Relaxed structures from a DFT study of interstitial H near the interface of Al2SiO5 on GaN(0001)

They can include metastable forms and reference structures, such as a clean host or a free molecule. Learned potentials proposed many of the starting structures, and made any amorphous part.

A periodic cell (Al30Ga75H5N75O76Si15, net moment 1 μB), relaxed in r2SCAN:
276
Lattice="11.4785 0 0 -0.4415 11.47 0 0.5053 -0.5656 23.5528" pbc="T T T"
N 3.592 0.924 0.002
N 0.465 1.665 0.033
N 10.281 7.838 0.039
N 7.249 8.595 0.016
N 0.994 10.13 0.019
N 2.7 3.968 0.061
N 8.079 5.547 0.07
N 9.377 10.865 0.056
Ga 8.463 0.721 0.496
Ga 5.397 1.494 0.461
Ga 7.574 3.731 0.547
Ga 3.64 7.517 0.502
Ga 5.866 9.829 0.525
Ga 10.689 3.002 0.64
Ga 4.511 4.511 0.569
Ga 1.417 5.289 0.619
Ga 9.88 5.999 0.599
Ga 6.701 6.822 0.612
Ga 0.585 8.317 0.622
Ga 2.823 10.55 0.552
Ga 2.238 2.198 0.651
Ga 8.941 9.074 0.709
Ga -0.338 11.381 0.681
N 5.423 1.447 2.433
N 8.477 0.683 2.477
N 7.603 3.737 2.513
N 4.513 4.487 2.542
N 3.614 7.529 2.489
N 0.562 8.307 2.55
N 5.876 9.88 2.483
N 2.765 10.612 2.526
N 2.28 2.201 2.57
N 10.693 2.975 2.587
N 1.428 5.288 2.572
N 9.83 6.032 2.561
N 6.726 6.806 2.572
N 8.956 9.093 2.628
N -0.356 11.385 2.594
Ga 3.66 0.958 3.097
Ga 4.116 9.303 3.074
Ga 0.974 10.099 3.148
Ga 6.719 0.18 3.153
Ga 0.532 1.693 3.236
Ga 8.915 2.463 3.171
Ga 5.839 3.222 3.156
Ga 2.751 3.992 3.187
Ga 11.146 4.761 3.211
Ga 8.05 5.522 3.176
Ga 4.949 6.278 3.164
Ga 1.889 7.055 3.219
Ga 10.28 7.807 3.226
Ga 7.165 8.588 3.198
Ga 9.355 10.892 3.219
N 3.654 0.991 5.037
N 4.13 9.293 5.02
N 6.719 0.172 5.123
N 8.931 2.455 5.13
N 5.842 3.221 5.12
N 8.054 5.519 5.137
N 4.949 6.279 5.128
N 0.948 10.101 5.085
N 0.548 1.682 5.189
N 2.743 3.983 5.151
N 11.15 4.751 5.16
N 1.876 7.062 5.172
N 10.28 7.82 5.177
N 7.168 8.589 5.155
N 9.373 10.886 5.17
Ga 2.785 10.618 5.444
Ga 11.592 -0.105 5.826
Ga 8.484 0.68 5.789
Ga 5.387 1.443 5.768
Ga 2.323 2.193 5.802
Ga 10.697 2.966 5.786
Ga 7.604 3.73 5.762
Ga 4.514 4.499 5.766
Ga 1.438 5.27 5.794
Ga 9.824 6.03 5.775
Ga 6.712 6.794 5.762
Ga 3.651 7.571 5.786
Ga 0.57 8.349 5.824
Ga 8.935 9.092 5.793
Ga 5.824 9.855 5.778
H 2.708 10.559 7.238
N 8.487 0.677 7.743
N 5.362 1.446 7.729
N 10.704 2.961 7.741
N 7.602 3.722 7.719
N 4.503 4.498 7.724
N 1.438 5.276 7.747
N 9.834 6.027 7.721
N 6.704 6.79 7.718
N 3.649 7.566 7.746
N 5.81 9.853 7.746
N 11.574 -0.115 7.808
N 2.315 2.185 7.786
N 0.57 8.364 7.792
N 8.934 9.086 7.753
Ga 6.704 0.183 8.349
Ga 8.051 5.524 8.306
N 2.734 10.592 8.295
Ga 0.529 1.681 8.409
Ga 8.937 2.463 8.374
Ga 5.824 3.236 8.363
Ga 2.75 3.999 8.395
Ga 11.155 4.748 8.361
Ga 4.945 6.265 8.399
Ga 1.891 7.06 8.406
Ga 10.275 7.81 8.369
Ga 7.159 8.572 8.362
Ga 9.341 10.864 8.431
Ga 3.652 0.971 8.526
Ga 4.12 9.264 8.547
Ga 0.906 10.105 8.62
N 8.072 5.54 10.233
N 6.704 0.217 10.274
N 8.945 2.483 10.337
N 5.816 3.252 10.315
N 11.167 4.745 10.315
N 1.902 7.052 10.347
N 10.312 7.801 10.313
N 7.152 8.562 10.308
N 0.502 1.679 10.38
N 2.737 3.999 10.368
N 4.939 6.242 10.362
N 9.305 10.855 10.416
N 3.643 0.939 10.486
N 4.104 9.257 10.483
N 0.941 10.149 10.613
Ga 2.273 2.215 10.938
Ga 7.598 3.789 10.853
Ga 9.827 6.028 10.856
Ga 6.716 6.77 10.888
Ga 5.868 9.874 10.944
Ga 8.432 0.709 10.972
Ga 5.418 1.462 10.984
Ga 10.693 2.998 10.986
Ga 1.431 5.292 10.972
Ga 0.576 8.29 11.009
Ga 8.916 9.011 11.014
Ga 11.465 -0.065 11.108
Ga 4.501 4.492 11.051
Ga 3.652 7.491 11.164
Ga 2.822 10.577 11.157
H 9.024 8.664 12.498
O 6.035 10.41 12.629
O 7.572 3.84 12.703
O 9.787 5.686 12.707
O 6.833 6.413 12.678
O 8.351 1.098 12.842
O 5.463 1.825 12.834
O 2.21 2.119 12.795
O 0.988 8.13 12.815
O 11.073 0.383 12.945
O 11.076 3.158 12.899
O 4.156 4.155 12.923
O 1.179 5.439 12.875
O 3.579 7.029 12.934
O 3.321 10.408 12.923
Al 7.119 2.276 13.424
Al 0.595 1.793 13.55
Al 11.126 4.833 13.499
Al 8.184 5.44 13.509
Al 3.861 2.244 13.623
Al 2.132 6.656 13.81
Al 9.491 0.193 13.908
O 8.14 10.096 14.035
Si 6.452 10.094 14.116
Si 0.557 8.812 14.225
Al 6.335 7.049 14.28
Si 2.87 10.792 14.403
Si 4.265 4.772 14.452
O 10.493 8.869 14.486
O 1.325 10.208 14.455
O 8.111 7.04 14.623
O 5.924 8.66 14.609
O 3.45 0.892 14.658
O 8.756 4.484 14.877
O 5.552 5.603 14.852
Al 8.832 8.631 14.862
O 7.12 2.41 15.093
O 4.082 3.258 15.149
O 2.936 5.51 15.117
O 1.161 7.544 15.135
O 6.478 -0.273 15.186
O 0.768 1.741 15.222
O 11.193 5.246 15.277
O 9.716 0.76 15.488
O 3.547 10.279 15.866
Si 9.759 4.758 16.035
O 8.626 9.225 16.437
Al 0.089 6.751 16.463
Al 1.051 0.82 16.591
Si 6.662 2.446 16.581
Al 5.604 -0.36 16.666
O 5.292 1.532 16.845
Al 3.608 2.412 16.762
O 10.101 3.371 16.863
O 0.748 10.574 16.887
Al 9.482 1.389 17.027
O 1.777 3.512 16.979
Al 2.778 5.051 16.977
O 9.691 6.117 16.961
O 6.605 3.902 17.22
O 2.677 0.98 17.317
O 1.456 6.175 17.444
O 11.15 8.144 17.436
Al 2.649 10.644 17.413
O 7.758 1.603 17.527
Al 11.715 3.243 17.706
O 3.886 6.621 17.69
O 6.705 6.795 17.728
O 4.004 3.894 17.762
Si 8.137 9.704 17.843
O 6.523 10.128 17.762
O 11.303 1.393 17.895
Si 0.381 9.425 17.991
O 9.352 -0.276 18.243
Al 8.424 6.74 18.232
O 2.018 9.064 18.21
O 4.205 10.821 18.232
Si 5.315 6.905 18.52
Al 2.408 7.332 18.451
Al 5.562 4.086 18.595
O 8.428 8.447 18.839
O 11.315 4.104 19.165
Al 5.438 10.068 19.221
O 11.229 10.2 19.223
Al 10.735 0.154 19.257
O 8.816 5.303 19.265
O 4.954 8.308 19.281
Al 7.541 1.725 19.38
O 9.167 2.536 19.414
O 5.382 5.59 19.545
O 6.203 2.817 19.631
Si 9.752 4.082 19.653
O 7.091 0.079 19.957
O 2.067 6.972 20.056
O 10.675 0.901 20.906
O 5.361 10.02 21.079
O 1.745 -0.377 21.282
O 7.674 1.974 21.329
O 1.421 2.561 21.28
O 10.11 3.801 21.282
O 2.33 4.719 21.276
O 9.393 7.293 21.267
O 6.362 7.491 21.324
O 2.939 9.053 21.348
O 8.053 9.852 21.324
O 4.617 2.613 21.402
O 0.271 6.007 21.447
O 0.24 8.634 21.432
Al 9.437 2.135 21.549
Si 6.249 2.936 21.5
Al 0.459 4.223 21.542
O 6.716 4.476 21.48
Al 5.682 5.868 21.492
Si 2.43 6.342 21.483
O 4.061 6.672 21.491
Al 4.615 8.429 21.502
Si 6.768 10.799 21.464
Al 0.833 0.988 21.736
Al 7.94 8.132 21.666
Al 3.054 3.204 21.767
Si 10.874 7.303 21.834
Si 1.522 9.586 21.794
H 4.048 0.36 22.534
H 8.544 4.991 22.602
H 9.869 10.222 22.59
N 7.19 -0.344 23.231
N 2.315 6.511 23.343
N 9.467 1.929 23.436
N 6.321 2.694 23.399
N 11.695 4.162 23.495
N 5.486 5.706 23.508
N 4.639 8.728 23.475

A periodic cell (Al30Ga75H5N75O76Si15, charge -1), relaxed in r2SCAN:
276
Lattice="11.4785 0 0 -0.4415 11.47 0 0.5053 -0.5656 23.5528" pbc="T T T"
N 3.59 0.923 0.017
N 0.47 1.66 0.049
N 10.282 7.841 0.049
N 7.239 8.603 0.026
N 0.996 10.132 0.025
N 2.697 3.961 0.072
N 8.076 5.547 0.064
N 9.383 10.869 0.065
Ga 8.461 0.719 0.505
Ga 5.388 1.492 0.492
Ga 3.642 7.53 0.531
Ga 7.573 3.73 0.551
Ga 4.509 4.512 0.576
Ga 1.416 5.289 0.623
Ga 9.878 5.997 0.602
Ga 6.7 6.823 0.617
Ga 0.585 8.327 0.645
Ga 5.85 9.828 0.556
Ga 2.821 10.552 0.581
Ga 2.245 2.191 0.682
Ga 10.691 2.999 0.651
Ga 8.936 9.079 0.713
Ga -0.33 11.376 0.71
N 8.476 0.681 2.481
N 5.406 1.442 2.464
N 7.602 3.734 2.511
N 4.512 4.491 2.54
N 3.621 7.554 2.515
N 5.851 9.877 2.514
N 2.762 10.616 2.535
N 2.291 2.192 2.601
N 10.695 2.973 2.592
N 1.428 5.288 2.567
N 9.829 6.026 2.553
N 6.729 6.807 2.568
N 0.562 8.326 2.571
N 8.945 9.098 2.624
N -0.343 11.374 2.621
Ga 6.719 0.179 3.173
Ga 3.65 0.928 3.18
Ga 8.915 2.461 3.179
Ga 5.837 3.224 3.162
Ga 2.752 3.995 3.197
Ga 11.148 4.761 3.22
Ga 8.049 5.521 3.18
Ga 4.952 6.282 3.165
Ga 1.888 7.055 3.221
Ga 10.268 7.807 3.214
Ga 7.156 8.59 3.207
Ga 4.084 9.335 3.166
Ga 1.007 10.11 3.224
Ga 9.359 10.89 3.232
Ga 0.533 1.69 3.257
N 6.726 0.172 5.13
N 3.643 0.949 5.121
N 8.932 2.454 5.132
N 5.842 3.227 5.115
N 8.051 5.516 5.133
N 4.957 6.28 5.113
N 10.249 7.815 5.144
N 4.076 9.345 5.115
N 0.546 1.68 5.198
N 2.745 3.992 5.15
N 11.153 4.752 5.161
N 1.874 7.056 5.152
N 7.153 8.591 5.154
N 0.996 10.112 5.157
N 9.379 10.881 5.173
Ga 8.492 0.676 5.801
Ga 5.399 1.451 5.775
Ga 2.318 2.209 5.813
Ga 10.699 2.967 5.797
Ga 7.605 3.729 5.767
Ga 4.515 4.506 5.771
Ga 1.44 5.282 5.816
Ga 9.821 6.029 5.778
Ga 6.712 6.794 5.768
Ga 3.649 7.561 5.782
Ga 0.542 8.327 5.791
Ga 8.924 9.09 5.799
Ga 5.817 9.856 5.81
Ga 2.767 10.632 5.784
Ga 11.596 -0.114 5.861
N 8.509 0.671 7.748
N 5.405 1.468 7.719
N 10.711 2.962 7.745
N 7.611 3.723 7.719
N 4.512 4.498 7.721
N 9.826 6.014 7.718
N 6.715 6.788 7.717
N 3.676 7.528 7.701
N 0.488 8.313 7.695
N 8.912 9.087 7.749
N 2.783 10.697 7.697
N 11.611 -0.142 7.822
N 2.307 2.221 7.779
N 1.446 5.302 7.758
N 5.793 9.855 7.758
Ga 6.715 0.174 8.342
Ga 8.056 5.524 8.309
Ga 3.653 0.941 8.389
Ga 0.537 1.662 8.4
Ga 8.946 2.461 8.373
Ga 5.832 3.243 8.36
Ga 2.748 4.021 8.392
Ga 11.171 4.757 8.359
Ga 4.949 6.273 8.387
Ga 1.897 7.149 8.426
Ga 10.256 7.81 8.351
Ga 7.134 8.584 8.364
Ga 9.38 10.852 8.431
Ga 3.96 9.311 8.47
Ga 1.104 10.026 8.51
H 2.255 8.903 9.146
N 8.081 5.545 10.238
N 6.718 0.227 10.268
N 8.948 2.487 10.337
N 5.819 3.258 10.31
N 11.167 4.744 10.317
N 10.329 7.81 10.301
N 7.166 8.563 10.309
N 3.643 0.897 10.372
N 0.5 1.69 10.37
N 2.748 3.979 10.365
N 4.944 6.251 10.353
N 1.897 6.995 10.38
N 4.128 9.298 10.445
N 9.308 10.857 10.417
N 0.953 10.197 10.606
Ga 7.601 3.792 10.848
Ga 5.401 1.455 10.93
Ga 2.292 2.179 10.881
Ga 9.843 6.041 10.851
Ga 6.721 6.777 10.879
Ga 5.877 9.883 10.916
Ga 8.439 0.711 10.963
Ga 10.698 3 10.975
Ga 4.502 4.501 11.034
Ga 1.437 5.261 10.98
Ga 0.615 8.32 10.962
Ga 8.932 9.012 11.006
Ga 11.477 -0.061 11.084
Ga 3.648 7.516 11.124
Ga 2.821 10.571 11.135
H 9.041 8.665 12.494
O 6.053 10.388 12.619
O 7.566 3.84 12.701
O 9.793 5.683 12.708
O 6.84 6.417 12.673
O 8.343 1.101 12.839
O 5.445 1.82 12.798
O 2.232 2.086 12.755
O 0.986 8.142 12.8
O 11.068 0.393 12.937
O 11.091 3.161 12.896
O 4.16 4.168 12.915
O 1.194 5.43 12.892
O 3.592 7.066 12.915
O 3.338 10.478 12.912
Al 7.1 2.271 13.402
Al 0.61 1.788 13.521
Al 11.136 4.835 13.493
Al 8.186 5.439 13.499
Al 3.862 2.253 13.603
Al 2.142 6.679 13.779
Al 9.496 0.208 13.898
O 8.151 10.108 14.039
Si 6.462 10.097 14.108
Si 0.566 8.824 14.209
Al 6.345 7.059 14.269
Si 4.272 4.786 14.441
O 1.34 10.219 14.445
Si 2.877 10.822 14.395
O 10.507 8.882 14.503
O 8.122 7.049 14.618
O 5.94 8.667 14.624
O 3.454 0.923 14.682
O 5.558 5.615 14.847
O 8.736 4.491 14.884
Al 8.841 8.641 14.855
O 7.095 2.413 15.076
O 4.089 3.27 15.136
O 2.946 5.526 15.108
O 1.171 7.555 15.122
O 6.48 -0.269 15.178
O 0.78 1.734 15.198
O 11.182 5.258 15.275
O 9.716 0.768 15.485
O 3.551 10.295 15.86
Si 9.749 4.769 16.032
Al 0.099 6.76 16.443
O 8.631 9.226 16.437
Al 1.049 0.819 16.574
Si 6.656 2.446 16.569
Al 5.605 -0.362 16.658
Al 3.608 2.401 16.729
O 5.291 1.529 16.841
O 10.096 3.377 16.854
O 0.749 10.573 16.879
Al 9.48 1.399 17.021
O 1.768 3.518 16.954
Al 2.778 5.051 16.956
O 9.683 6.121 16.966
O 6.598 3.899 17.219
O 2.671 0.983 17.316
O 1.458 6.177 17.432
O 11.155 8.141 17.434
Al 2.65 10.648 17.406
O 7.755 1.607 17.519
Al 11.713 3.248 17.69
O 3.995 3.885 17.748
O 3.887 6.62 17.692
O 6.707 6.791 17.737
Si 8.14 9.706 17.842
O 6.526 10.131 17.764
O 11.302 1.397 17.883
Si 0.384 9.426 17.984
O 9.351 -0.273 18.246
Al 8.426 6.741 18.234
O 2.021 9.064 18.206
O 4.206 10.819 18.229
Si 5.315 6.902 18.523
Al 2.406 7.328 18.451
Al 5.548 4.079 18.591
O 8.431 8.45 18.839
O 11.314 4.103 19.153
Al 5.438 10.067 19.22
O 11.234 10.206 19.215
Al 10.739 0.161 19.252
O 8.819 5.305 19.273
O 4.958 8.307 19.279
Al 7.538 1.726 19.377
O 9.166 2.535 19.407
O 5.375 5.583 19.546
O 6.198 2.816 19.632
Si 9.755 4.079 19.649
O 7.085 0.083 19.965
O 2.063 6.961 20.056
O 10.678 0.901 20.906
O 5.354 10.021 21.081
O 1.743 -0.377 21.288
O 7.675 1.98 21.329
O 1.418 2.56 21.291
O 10.115 3.796 21.277
O 2.327 4.72 21.294
O 9.388 7.303 21.282
O 6.359 7.49 21.329
O 2.933 9.047 21.347
O 8.045 9.857 21.332
O 4.612 2.611 21.404
O 0.238 8.636 21.438
Si 6.244 2.933 21.507
O 6.705 4.475 21.488
Al 5.675 5.869 21.501
O 0.261 6.007 21.452
Si 2.43 6.346 21.491
O 4.058 6.675 21.492
Al 4.611 8.432 21.518
Si 6.758 10.801 21.476
Al 9.438 2.132 21.554
Al 0.458 4.224 21.557
Al 7.932 8.138 21.68
Al 0.833 0.986 21.751
Al 3.05 3.2 21.782
Si 10.872 7.307 21.846
Si 1.521 9.586 21.805
H 4.048 0.361 22.549
H 8.54 4.991 22.597
H 9.888 10.23 22.599
N 7.183 -0.342 23.246
N 9.468 1.927 23.437
N 6.318 2.688 23.405
N 2.315 6.516 23.355
N 11.693 4.16 23.498
N 5.478 5.711 23.516
N 4.632 8.732 23.48

A periodic cell (Al30Ga75H5N75O76Si15, charge -1), relaxed in r2SCAN:
276
Lattice="11.4785 0 0 -0.4415 11.47 0 0.5053 -0.5656 23.5528" pbc="T T T"
N 3.588 0.934 0.015
N 7.241 8.609 0.026
N 0.989 10.137 0.025
N 0.467 1.668 0.059
N 2.69 3.968 0.079
N 8.079 5.553 0.066
N 10.287 7.846 0.052
N 9.381 10.882 0.064
Ga 8.455 0.726 0.512
Ga 5.386 1.495 0.502
Ga 3.639 7.536 0.535
Ga 7.57 3.741 0.562
Ga 4.506 4.513 0.572
Ga 1.417 5.301 0.641
Ga 9.873 6.009 0.622
Ga 6.699 6.827 0.614
Ga 5.848 9.834 0.555
Ga 2.813 10.565 0.574
Ga 2.244 2.197 0.692
Ga 10.687 3.007 0.662
Ga 0.589 8.332 0.659
Ga 8.943 9.087 0.706
Ga -0.332 11.382 0.718
N 8.466 0.69 2.487
N 5.399 1.44 2.477
N 7.596 3.749 2.522
N 4.507 4.48 2.526
N 3.62 7.562 2.511
N 5.849 9.881 2.504
N 2.744 10.636 2.521
N 2.288 2.197 2.611
N 10.687 2.986 2.602
N 1.428 5.305 2.587
N 9.822 6.044 2.574
N 6.725 6.813 2.557
N 0.574 8.334 2.587
N 8.971 9.108 2.61
N -0.346 11.386 2.631
Ga 4.947 6.275 3.149
Ga 4.069 9.355 3.149
Ga 6.71 0.17 3.194
Ga 3.642 0.928 3.196
Ga 8.904 2.472 3.187
Ga 5.831 3.224 3.169
Ga 2.75 4.001 3.199
Ga 11.142 4.778 3.229
Ga 8.034 5.542 3.21
Ga 10.283 7.822 3.236
Ga 7.175 8.598 3.179
Ga 1.005 10.12 3.236
Ga 9.351 10.9 3.228
Ga 0.527 1.705 3.257
Ga 1.905 7.072 3.259
N 6.71 0.14 5.15
N 8.915 2.467 5.141
N 5.836 3.205 5.125
N 4.932 6.208 5.065
N 7.246 8.616 5.09
N 4.008 9.416 5.067
N 3.622 0.952 5.154
N 0.533 1.704 5.2
N 2.729 3.986 5.155
N 11.144 4.771 5.171
N 8.024 5.552 5.162
N 1.917 7.078 5.199
N 10.298 7.83 5.181
N 0.971 10.132 5.183
N 9.371 10.909 5.171
Ga 11.568 -0.081 5.834
Ga 8.461 0.68 5.795
Ga 5.4 1.427 5.78
Ga 2.305 2.218 5.814
Ga 10.681 2.987 5.79
Ga 7.59 3.758 5.769
Ga 4.507 4.488 5.758
Ga 1.444 5.297 5.799
Ga 9.8 6.048 5.781
Ga 6.624 6.885 5.805
Ga 3.768 7.606 5.83
Ga 0.588 8.338 5.831
Ga 8.952 9.107 5.783
Ga 5.8 9.742 5.822
Ga 2.741 10.637 5.803
H 5.39 8.085 6.438
N 5.378 1.472 7.734
N 10.696 2.978 7.745
N 7.603 3.727 7.73
N 4.501 4.519 7.723
N 9.837 6.038 7.731
N 8.925 9.096 7.748
N 11.565 -0.094 7.804
N 8.5 0.692 7.751
N 2.303 2.206 7.788
N 1.43 5.272 7.753
N 6.736 6.767 7.779
N 3.595 7.553 7.802
N 0.557 8.361 7.792
N 5.833 9.915 7.804
N 2.746 10.617 7.782
Ga 8.066 5.521 8.327
Ga 6.718 0.219 8.363
Ga 3.641 0.921 8.407
Ga 0.522 1.698 8.396
Ga 8.936 2.472 8.373
Ga 5.818 3.258 8.359
Ga 2.755 4.011 8.39
Ga 11.153 4.76 8.36
Ga 4.942 6.295 8.403
Ga 1.866 7.055 8.414
Ga 10.265 7.829 8.365
Ga 7.142 8.58 8.367
Ga 4.073 9.322 8.431
Ga 9.342 10.865 8.424
Ga 0.992 10.137 8.47
N 6.712 0.243 10.293
N 8.948 2.491 10.343
N 5.811 3.271 10.315
N 11.168 4.755 10.321
N 8.082 5.542 10.261
N 10.302 7.816 10.312
N 7.145 8.572 10.32
N 3.635 0.917 10.386
N 0.5 1.693 10.368
N 2.74 4.006 10.368
N 4.935 6.262 10.375
N 1.883 7.053 10.354
N 4.066 9.304 10.396
N 9.306 10.859 10.413
N 0.977 10.171 10.5
Ga 5.398 1.475 10.941
Ga 2.286 2.206 10.885
Ga 7.596 3.792 10.857
Ga 9.834 6.042 10.863
Ga 6.718 6.778 10.889
Ga 5.843 9.891 10.896
Ga 11.483 -0.065 11.05
Ga 8.441 0.718 10.971
Ga 10.696 3.007 10.979
Ga 4.498 4.513 11.045
Ga 1.432 5.298 10.97
Ga 0.575 8.325 10.958
Ga 8.907 9.02 11.017
Ga 3.637 7.527 11.12
Ga 2.815 10.595 11.118
H 9.039 8.674 12.501
O 5.998 10.336 12.617
O 7.566 3.834 12.709
O 9.794 5.683 12.717
O 6.836 6.414 12.686
O 8.343 1.091 12.846
O 5.444 1.823 12.808
O 2.229 2.095 12.754
O 0.953 8.184 12.778
O 11.081 0.375 12.914
O 11.095 3.16 12.896
O 4.153 4.171 12.922
O 1.188 5.455 12.879
O 3.567 7.093 12.91
O 3.298 10.463 12.894
Al 7.102 2.266 13.412
Al 0.61 1.78 13.516
Al 11.14 4.836 13.493
Al 8.185 5.435 13.504
Al 3.859 2.253 13.608
Al 2.143 6.675 13.795
Al 9.5 0.19 13.894
O 8.13 10.102 14.025
Si 6.442 10.084 14.104
Si 0.546 8.835 14.202
Al 6.348 7.052 14.287
Si 2.865 10.815 14.387
Si 4.27 4.779 14.451
O 10.489 8.905 14.501
O 1.326 10.224 14.451
O 8.125 7.046 14.625
O 3.452 0.913 14.666
O 5.94 8.657 14.65
O 8.731 4.49 14.889
O 5.552 5.611 14.857
Al 8.828 8.644 14.856
O 7.098 2.409 15.084
O 4.081 3.266 15.142
O 2.942 5.526 15.108
O 1.149 7.554 15.103
O 6.463 -0.27 15.163
O 0.777 1.726 15.192
O 11.185 5.25 15.273
O 9.721 0.754 15.479
O 3.543 10.287 15.849
Si 9.751 4.761 16.031
Al 0.09 6.758 16.446
O 8.624 9.242 16.431
Al 1.046 0.816 16.572
Si 6.655 2.445 16.576
Al 5.602 -0.362 16.653
Al 3.605 2.406 16.744
O 5.287 1.529 16.841
O 10.097 3.365 16.843
O 0.747 10.572 16.88
Al 9.478 1.389 17.017
O 1.77 3.517 16.953
Al 2.777 5.054 16.966
O 9.69 6.115 16.964
O 6.593 3.899 17.221
O 2.669 0.981 17.308
O 1.458 6.185 17.427
O 11.148 8.146 17.426
Al 2.646 10.643 17.399
O 7.754 1.605 17.52
Al 11.711 3.243 17.685
O 3.885 6.616 17.688
O 6.708 6.788 17.731
O 3.994 3.887 17.756
Si 8.137 9.71 17.841
O 6.524 10.139 17.761
O 11.303 1.394 17.88
Si 0.379 9.426 17.985
O 9.352 -0.27 18.245
Al 8.426 6.738 18.236
O 2.017 9.062 18.203
O 4.201 10.816 18.22
Si 5.316 6.903 18.519
Al 2.408 7.33 18.453
Al 5.549 4.081 18.598
O 8.431 8.45 18.831
O 11.31 4.111 19.134
Al 5.434 10.069 19.218
O 11.229 10.206 19.215
Al 10.738 0.164 19.258
O 8.819 5.306 19.272
O 4.956 8.311 19.264
Al 7.54 1.73 19.383
O 9.167 2.539 19.401
O 5.375 5.588 19.544
O 6.195 2.814 19.633
Si 9.759 4.081 19.647
O 7.082 0.087 19.966
O 2.061 6.96 20.054
O 10.675 0.906 20.91
O 5.35 10.022 21.076
O 1.734 -0.372 21.29
O 7.679 1.988 21.328
O 1.413 2.566 21.302
O 10.124 3.797 21.274
O 2.326 4.724 21.301
O 9.388 7.304 21.285
O 6.355 7.496 21.328
O 2.926 9.052 21.345
O 8.04 9.858 21.327
O 4.61 2.62 21.409
O 0.234 8.638 21.435
Si 6.244 2.937 21.514
O 6.701 4.48 21.486
Al 5.671 5.875 21.506
O 0.265 6.011 21.455
Si 2.425 6.351 21.495
O 4.053 6.682 21.489
Al 4.604 8.439 21.528
Si 6.754 10.803 21.476
Al 9.439 2.138 21.564
Al 0.459 4.229 21.582
Al 7.931 8.14 21.684
Al 0.829 0.991 21.762
Al 3.047 3.205 21.791
Si 1.514 9.59 21.807
Si 10.872 7.309 21.851
H 4.05 0.383 22.547
H 8.552 4.995 22.599
H 9.887 10.25 22.598
N 7.179 -0.337 23.243
N 9.466 1.935 23.446
N 6.319 2.69 23.407
N 2.313 6.523 23.358
N 11.691 4.171 23.516
N 5.474 5.715 23.513
N 4.627 8.741 23.48
